Relaxed structures from a DFT study of Si on Ga's site at the perfect screw dislocation in GaAs (F-43m)

They can include metastable forms and reference structures, such as a clean host or a free molecule. Learned potentials proposed many of the starting structures, and made any amorphous part.

The defect in the dipole's cell (As288Ga287Si, charge +1), relaxed in r2SCAN:
576
Lattice="21.2493 -19.6576 2.0034 20.655 19.6576 -2.0062 0 0 16.0337" pbc="T T T"
Ga 30.107 10.23 -0.971
As 27.779 9.452 -0.762
Ga 13.838 6.888 -0.677
As 13.841 9.343 -0.746
As 25.45 6.188 -0.561
Ga 16.153 10.179 -0.596
Ga 23.118 10.265 -0.565
As 16.152 12.635 -0.56
Ga 25.428 13.557 -0.591
As 18.509 6.125 -0.505
Ga 20.815 6.969 -0.487
As 20.807 9.423 -0.529
As 23.112 12.72 -0.505
Ga 18.46 13.477 -0.472
Ga 18.542 3.673 -0.362
As 18.437 15.931 -0.324
Ga 20.737 16.785 -0.294
Ga 40.73 0.402 0.026
As 20.66 19.233 -0.029
Ga 5.789 0.481 0.112
Ga 29.977 0.539 0.291
As 25.698 -3.658 0.389
Ga 14.124 -2.956 0.38
As 5.688 2.92 0.385
Ga 35.967 3.612 0.427
Ga 28.014 -2.829 0.477
As 33.646 2.735 0.594
Ga 8.004 3.693 0.62
As 11.855 -3.885 0.691
As 8.009 6.159 0.734
As 30.403 -6.95 0.839
Ga 11.812 -6.3 0.771
Ga 31.293 6.965 0.91
As 10.335 9.398 0.984
As 31.294 9.418 0.983
As 9.46 -6.974 1.117
Ga 10.329 6.936 1.063
Ga 32.709 -6.148 1.201
As 28.945 6.261 1.23
Ga 12.664 10.173 1.21
As 32.693 -3.659 1.296
As 12.729 2.783 1.329
Ga 28.924 3.846 1.3
Ga 26.615 10.274 1.292
As 15.017 6.091 1.374
As 17.322 9.38 1.426
As 24.293 9.457 1.421
As 26.618 12.735 1.361
Ga 14.978 13.45 1.43
Ga 7.04 -2.768 1.528
Ga 15.032 3.633 1.519
As 21.986 6.157 1.524
Ga 17.329 6.924 1.475
Ga 24.29 7.005 1.459
Ga 19.633 10.22 1.477
As 19.623 12.674 1.527
Ga 21.932 13.517 1.524
As 4.739 -3.641 1.586
Ga 35.027 -2.925 1.584
As 26.658 2.9 1.581
As 10.714 -0.57 1.659
As 19.719 2.852 1.676
Ga 22.021 3.703 1.661
As 21.898 15.968 1.682
As 34.882 -0.479 1.907
Ga 12.948 0.368 1.917
Ga 26.598 0.428 1.899
As 17.507 -0.451 2.022
As 24.334 -0.4 1.982
Ga 2.283 0.438 2.005
Ga 19.799 0.405 1.968
Ga 37.212 0.376 2.007
As 6.958 -0.334 2.095
As 20.004 -16.806 2.293
Ga 22.31 -15.953 2.308
As 22.195 -3.693 2.287
Ga 17.573 -2.902 2.274
Ga 24.495 -2.842 2.327
As 22.284 -13.5 2.444
As 19.922 -6.988 2.441
Ga 22.232 -6.147 2.446
As 15.272 -3.75 2.402
As 37.156 2.817 2.384
Ga 4.534 3.729 2.407
Ga 17.629 -12.742 2.491
Ga 24.596 -12.664 2.517
As 17.62 -10.285 2.541
As 24.593 -10.205 2.547
Ga 19.935 -9.445 2.491
Ga 15.283 -6.203 2.538
As 15.31 -13.582 2.591
As 26.91 -6.908 2.606
As 29.267 -3.632 2.614
Ga 10.613 -2.915 2.611
Ga 26.906 -9.365 2.68
As 9.177 3.01 2.722
Ga 32.477 3.646 2.743
Ga 12.971 -9.471 2.76
As 12.971 -7.024 2.772
Ga 29.24 -6.105 2.786
As 32.48 6.108 2.838
Ga 30.021 0.618 2.911
Ga 30.112 10.254 3.041
Ga 9.077 0.605 3.067
As 11.523 6.106 3.136
As 33.917 -7.032 3.199
Ga 8.289 -6.101 3.187
As 30.128 3.019 3.243
Ga 11.526 3.639 3.229
Ga 13.84 6.917 3.336
Ga 27.773 7.019 3.287
As 13.83 9.379 3.267
As 27.784 9.47 3.273
As 8.316 -3.632 3.361
Ga 31.562 -2.915 3.365
As 25.464 6.191 3.449
Ga 16.15 10.191 3.412
Ga 23.117 10.257 3.443
As 16.142 12.647 3.448
Ga 25.426 13.547 3.407
As 18.502 6.114 3.502
Ga 20.81 6.96 3.519
As 20.806 9.415 3.478
As 23.112 12.71 3.5
Ga 18.453 13.485 3.538
As 36.217 -3.752 3.569
Ga 3.544 -2.834 3.65
As 16.222 2.811 3.583
Ga 18.532 3.658 3.645
Ga 25.48 3.739 3.569
Ga 38.519 -2.904 3.697
As 23.184 2.888 3.687
As 18.423 15.941 3.688
Ga 20.725 16.792 3.719
As 38.451 -0.452 3.948
As 27.908 -0.337 3.872
As 3.386 -0.396 3.991
As 20.961 -0.423 3.998
Ga 16.266 0.372 3.965
Ga 23.236 0.439 3.97
Ga 40.745 0.403 4.002
As 20.634 19.24 3.995
As 13.939 -0.482 4.068
Ga 5.654 0.438 4.076
Ga 33.895 0.372 4.061
As 23.479 -16.772 4.288
Ga 18.819 -15.998 4.326
As 18.739 -3.726 4.292
Ga 21.037 -2.873 4.263
As 31.66 -0.563 4.319
Ga 18.764 -6.179 4.44
As 25.689 -3.642 4.392
Ga 14.08 -2.925 4.388
Ga 27.991 -2.777 4.448
As 5.71 2.906 4.394
As 18.8 -13.542 4.473
As 25.761 -13.476 4.528
Ga 21.115 -12.698 4.457
As 21.105 -10.242 4.497
Ga 23.42 -9.402 4.534
As 16.455 -7.02 4.527
As 23.41 -6.943 4.475
Ga 35.982 3.637 4.457
Ga 14.15 -12.756 4.641
Ga 16.461 -9.473 4.563
Ga 25.725 -6.103 4.565
As 33.675 2.789 4.645
Ga 28.075 -12.658 4.699
As 14.148 -10.307 4.712
As 28.076 -10.205 4.706
As 11.746 -3.661 4.678
Ga 7.998 3.831 4.68
Ga 11.761 -6.144 4.773
As 7.988 6.253 4.757
Ga 30.401 -9.427 4.936
As 30.41 -6.971 4.853
Ga 31.284 6.949 4.905
As 10.338 9.41 4.994
As 31.29 9.406 4.984
As 9.452 -6.943 5.136
Ga 10.334 6.952 5.07
Ga 32.761 -6.299 5.199
As 28.963 6.171 5.242
As 32.803 -3.881 5.282
Ga 12.664 10.182 5.253
Ga 26.6 10.294 5.301
As 12.725 2.734 5.369
Ga 28.95 3.71 5.359
As 15.012 6.073 5.378
As 17.322 9.376 5.429
As 24.29 9.453 5.431
As 26.6 12.743 5.377
Ga 7.061 -2.811 5.501
Ga 15.033 3.609 5.536
As 21.982 6.159 5.532
Ga 17.326 6.917 5.483
Ga 24.289 6.999 5.459
Ga 19.635 10.218 5.482
As 19.628 12.675 5.53
Ga 14.979 13.445 5.452
Ga 21.94 13.521 5.528
As 4.747 -3.658 5.584
Ga 35.072 -2.956 5.592
As 26.642 2.923 5.583
Ga 9.042 0.553 5.673
As 19.709 2.851 5.684
Ga 22.007 3.707 5.666
As 21.911 15.976 5.682
As 35.136 -0.504 5.936
Ga 19.778 0.402 5.945
Ga 26.742 0.483 5.859
As 17.498 -0.46 5.97
As 6.833 -0.391 6.025
As 24.441 -0.382 5.985
Ga 37.379 0.378 6.02
Ga 12.854 0.329 6.132
Ga 2.276 0.437 6.051
As 20 -16.808 6.294
Ga 22.306 -15.961 6.31
As 22.21 -3.683 6.303
Ga 17.562 -2.908 6.268
Ga 24.511 -2.826 6.342
As 15.263 -3.76 6.383
As 37.189 2.812 6.39
Ga 4.53 3.727 6.388
As 22.286 -13.506 6.45
Ga 17.633 -12.731 6.503
Ga 24.598 -12.666 6.526
Ga 19.94 -9.437 6.503
As 19.929 -6.981 6.455
Ga 15.28 -6.212 6.532
Ga 22.241 -6.139 6.457
As 15.317 -13.564 6.611
As 17.626 -10.275 6.555
As 24.589 -10.211 6.554
As 26.899 -6.932 6.608
As 29.221 -3.656 6.588
Ga 12.964 -9.477 6.731
Ga 26.907 -9.39 6.682
As 12.961 -7.025 6.719
As 9.172 2.867 6.653
Ga 29.218 -6.116 6.782
Ga 10.612 -3.014 6.825
Ga 32.436 3.653 6.787
As 32.462 6.114 6.848
As 31.639 -0.587 6.915
Ga 30.106 10.239 7.043
As 10.698 -0.59 7.083
As 11.508 6.1 7.139
Ga 8.268 -6.105 7.209
Ga 31.556 -3.018 7.164
Ga 11.481 3.638 7.204
Ga 27.764 7.028 7.247
As 33.911 -7.022 7.269
Ga 13.838 6.888 7.34
As 13.842 9.343 7.271
As 27.776 9.47 7.263
As 8.273 -3.65 7.402
As 30.122 2.889 7.358
Ga 16.154 10.178 7.42
Ga 23.12 10.266 7.449
Ga 25.43 13.556 7.428
As 18.51 6.125 7.512
As 25.462 6.185 7.451
Ga 20.817 6.968 7.529
As 20.809 9.422 7.488
As 16.152 12.634 7.457
As 23.113 12.72 7.512
Ga 18.461 13.476 7.545
As 36.213 -3.759 7.606
As 16.247 2.817 7.602
Ga 25.471 3.733 7.587
Ga 38.513 -2.907 7.721
Ga 3.561 -2.829 7.651
As 23.173 2.888 7.69
Ga 18.545 3.673 7.658
As 18.438 15.93 7.693
Ga 20.738 16.784 7.723
Ga 33.799 0.326 7.858
Ga 23.225 0.437 7.935
As 38.449 -0.46 8.02
As 3.486 -0.385 8.004
As 20.932 -0.42 7.988
As 27.789 -0.391 7.963
Ga 16.43 0.381 7.971
Ga 40.732 0.402 8.043
As 20.661 19.233 7.987
As 14.19 -0.504 8.057
Ga 5.79 0.481 8.129
As 23.472 -16.77 8.299
Ga 18.836 -15.988 8.338
As 18.723 -3.72 8.297
Ga 21.023 -2.869 8.265
Ga 29.985 0.577 8.327
Ga 18.754 -6.175 8.447
As 25.699 -3.659 8.404
Ga 14.125 -2.954 8.398
As 5.688 2.92 8.401
As 18.81 -13.537 8.48
As 25.764 -13.475 8.539
Ga 21.121 -12.697 8.463
As 21.109 -10.242 8.505
Ga 23.422 -9.404 8.544
As 16.442 -7.013 8.537
As 23.411 -6.949 8.485
Ga 28.012 -2.816 8.489
Ga 35.978 3.611 8.452
Ga 16.451 -9.468 8.572
Ga 25.725 -6.115 8.573
As 33.661 2.735 8.628
Ga 8.004 3.693 8.636
Ga 14.136 -12.74 8.652
Ga 28.072 -12.635 8.743
As 14.128 -10.28 8.719
As 28.076 -10.185 8.731
As 11.856 -3.881 8.709
Ga 11.814 -6.295 8.788
As 8.009 6.159 8.75
Ga 30.409 -9.416 8.948
As 30.403 -6.949 8.855
Ga 31.288 6.967 8.911
As 10.335 9.399 9
As 31.293 9.419 8.997
As 9.461 -6.966 9.136
Ga 10.329 6.937 9.08
Ga 32.709 -6.149 9.216
As 28.941 6.264 9.232
Ga 12.664 10.173 9.227
As 32.695 -3.661 9.31
As 12.729 2.783 9.347
Ga 28.916 3.85 9.319
Ga 26.616 10.274 9.315
As 15.017 6.091 9.391
As 17.322 9.38 9.442
As 24.294 9.46 9.438
As 26.618 12.736 9.385
Ga 14.979 13.449 9.446
Ga 7.041 -2.769 9.546
Ga 15.032 3.633 9.537
As 21.989 6.158 9.542
Ga 17.33 6.924 9.492
Ga 24.293 7.008 9.457
Ga 19.633 10.22 9.492
As 19.623 12.674 9.544
Ga 21.932 13.516 9.54
As 4.74 -3.643 9.604
Ga 35.03 -2.929 9.6
As 26.651 2.899 9.578
As 10.714 -0.569 9.677
As 19.721 2.853 9.701
Ga 22.024 3.704 9.685
As 21.898 15.968 9.699
As 34.888 -0.482 9.92
Ga 12.948 0.369 9.934
Ga 26.595 0.428 9.905
As 17.507 -0.451 10.04
As 24.332 -0.401 9.994
Ga 2.285 0.437 10.022
Ga 19.799 0.405 9.986
Ga 37.218 0.374 10.023
As 6.958 -0.334 10.113
As 20.007 -16.806 10.308
Ga 22.312 -15.954 10.324
As 22.195 -3.693 10.304
Ga 17.573 -2.903 10.291
Ga 24.494 -2.842 10.34
As 15.272 -3.751 10.42
As 37.171 2.815 10.402
Ga 4.535 3.728 10.424
As 22.285 -13.5 10.461
Ga 17.63 -12.742 10.507
Ga 24.597 -12.664 10.534
Ga 19.935 -9.444 10.508
As 19.922 -6.989 10.458
Ga 22.232 -6.147 10.462
As 15.311 -13.583 10.604
As 17.62 -10.285 10.558
As 24.593 -10.205 10.564
As 26.91 -6.907 10.623
Ga 15.283 -6.203 10.554
As 29.267 -3.632 10.627
Ga 10.613 -2.915 10.629
Ga 26.907 -9.364 10.697
As 9.177 3.011 10.739
Ga 12.971 -9.472 10.773
As 12.972 -7.025 10.789
Ga 29.241 -6.105 10.802
Ga 32.487 3.659 10.777
As 32.478 6.111 10.842
Ga 30.004 0.599 10.947
Ga 9.077 0.606 11.084
Ga 30.113 10.249 11.053
As 33.917 -7.031 11.216
Ga 8.289 -6.1 11.205
Ga 11.525 3.639 11.246
As 11.523 6.107 11.153
As 30.077 3.022 11.326
Ga 27.767 7.001 11.278
As 13.83 9.38 11.284
As 27.788 9.456 11.298
As 8.316 -3.631 11.38
Ga 31.562 -2.917 11.376
Ga 13.84 6.917 11.352
Ga 16.149 10.191 11.429
Ga 25.425 13.548 11.427
As 18.502 6.114 11.519
As 25.457 6.201 11.461
Ga 20.81 6.962 11.534
As 20.804 9.416 11.495
Ga 23.115 10.257 11.458
As 16.142 12.647 11.465
As 23.111 12.711 11.517
As 36.219 -3.754 11.586
As 16.221 2.811 11.601
Ga 25.5 3.756 11.556
Ga 18.452 13.485 11.555
Ga 38.52 -2.905 11.714
Ga 3.544 -2.835 11.667
As 23.206 2.892 11.713
Ga 18.531 3.658 11.665
As 18.423 15.94 11.705
Ga 20.725 16.791 11.736
As 27.895 -0.355 11.885
As 38.453 -0.454 11.965
As 3.386 -0.396 12.009
As 20.964 -0.42 12.015
Ga 16.266 0.372 11.983
Ga 23.24 0.442 11.983
Ga 40.748 0.402 12.019
As 20.634 19.24 12.013
As 13.939 -0.483 12.085
Ga 5.654 0.438 12.093
Ga 33.899 0.358 12.07
As 23.48 -16.773 12.304
Ga 18.83 -15.997 12.344
As 18.741 -3.725 12.31
Ga 21.04 -2.871 12.28
As 31.661 -0.565 12.335
As 25.688 -3.644 12.407
Ga 14.08 -2.927 12.405
As 5.71 2.905 12.412
As 18.803 -13.541 12.489
As 25.762 -13.476 12.545
Ga 21.117 -12.698 12.474
As 21.106 -10.241 12.514
As 16.455 -7.021 12.544
As 23.41 -6.943 12.491
Ga 18.764 -6.179 12.457
Ga 27.991 -2.792 12.467
Ga 35.997 3.639 12.469
Ga 16.461 -9.474 12.58
Ga 23.421 -9.402 12.551
Ga 25.724 -6.105 12.582
Ga 14.159 -12.758 12.654
Ga 28.076 -12.658 12.716
As 14.146 -10.31 12.727
As 28.076 -10.204 12.723
As 11.746 -3.664 12.695
As 33.689 2.78 12.656
Ga 7.998 3.83 12.697
Ga 11.761 -6.148 12.789
As 7.988 6.252 12.774
As 30.411 -6.971 12.869
Ga 31.306 6.923 12.919
Ga 30.402 -9.428 12.953
As 10.338 9.41 13.01
As 31.277 9.384 13
Ga 10.334 6.952 13.087
As 9.451 -6.948 13.154
Ga 32.761 -6.298 13.216
As 32.801 -3.879 13.298
As 28.958 6.114 13.265
Ga 12.663 10.183 13.27
Ga 26.599 10.289 13.318
As 12.722 2.733 13.385
Si 28.957 3.714 13.369
As 15.012 6.073 13.395
As 17.321 9.376 13.446
As 24.287 9.454 13.448
As 26.6 12.739 13.394
Ga 7.061 -2.812 13.519
As 21.98 6.16 13.548
Ga 17.325 6.918 13.499
Ga 24.283 7.003 13.475
Ga 19.633 10.219 13.499
As 19.627 12.675 13.547
Ga 14.978 13.446 13.469
Ga 21.938 13.521 13.545
As 4.746 -3.658 13.603
Ga 35.073 -2.958 13.608
As 26.701 2.947 13.588
Ga 15.03 3.608 13.552
Ga 9.041 0.553 13.69
As 19.714 2.851 13.701
Ga 22.014 3.709 13.683
As 21.91 15.975 13.699
Ga 26.768 0.47 13.875
As 17.499 -0.461 13.987
As 35.137 -0.506 13.952
As 6.833 -0.392 14.043
As 24.451 -0.361 14
Ga 19.78 0.402 13.962
Ga 37.38 0.377 14.036
Ga 12.853 0.328 14.149
Ga 2.276 0.437 14.068
As 20.006 -16.808 14.313
Ga 22.31 -15.961 14.328
As 22.217 -3.674 14.32
Ga 17.561 -2.909 14.285
As 15.262 -3.764 14.4
Ga 24.522 -2.815 14.358
As 37.191 2.812 14.407
Ga 4.531 3.727 14.406
As 22.287 -13.506 14.467
Ga 17.638 -12.729 14.518
Ga 24.599 -12.666 14.543
Ga 19.942 -9.434 14.52
As 19.932 -6.977 14.472
Ga 15.276 -6.218 14.549
Ga 22.245 -6.133 14.474
As 15.321 -13.564 14.626
As 17.627 -10.273 14.572
As 24.589 -10.211 14.571
As 26.899 -6.932 14.625
As 29.223 -3.659 14.607
Ga 12.959 -9.491 14.748
Ga 26.907 -9.391 14.699
As 12.956 -7.035 14.736
As 9.171 2.866 14.671
Ga 29.219 -6.12 14.8
Ga 10.611 -3.017 14.842
Ga 32.458 3.661 14.764
As 31.645 -0.584 14.918
As 32.473 6.116 14.871
As 10.698 -0.592 15.099
Ga 8.268 -6.108 15.226
Ga 31.557 -3.016 15.184
Ga 11.481 3.637 15.221
As 11.508 6.1 15.155
As 33.911 -7.021 15.286
As 30.107 2.914 15.292
Ga 27.754 7.007 15.296
As 8.272 -3.652 15.419
As 36.212 -3.758 15.624
As 16.245 2.817 15.617
Ga 25.492 3.745 15.633
Ga 38.511 -2.907 15.738
Ga 3.56 -2.827 15.668
As 23.191 2.889 15.698
Ga 33.801 0.327 15.875
As 38.447 -0.459 16.038
As 3.485 -0.384 16.021
As 20.936 -0.417 16.005
As 27.775 -0.4 15.981
Ga 16.429 0.381 15.987
Ga 23.23 0.438 15.957
As 14.189 -0.506 16.073
As 23.473 -16.77 16.317
As 18.725 -3.718 16.314
Ga 21.026 -2.867 16.282
Ga 18.838 -15.988 16.355
As 18.81 -13.536 16.497
Ga 21.121 -12.696 16.479
As 21.109 -10.242 16.522
As 23.411 -6.948 16.502
Ga 18.755 -6.174 16.463
As 25.764 -13.475 16.556
Ga 16.452 -9.467 16.589
Ga 23.422 -9.404 16.56
As 16.442 -7.012 16.554
Ga 25.725 -6.115 16.59
Ga 14.146 -12.736 16.669
As 14.128 -10.278 16.737
As 28.076 -10.185 16.749
Ga 28.072 -12.635 16.76
Ga 30.409 -9.416 16.965
